Within HSE06, AuTlBr$_4$ (C2/m) (under biaxial strain of -0.75% in the (010) plane) is found to have a calculated band-gap energy of 1.42 eV.